## Au1 Ba1 La1 Te3 in #11, V_Ba× center, 24 atoms per supercell
PBEsol results
calculated max. energy gap near E_F: 0.489 eV
calculated ε(lowest unoccupied) − ε(highest occupied): 0.000 eV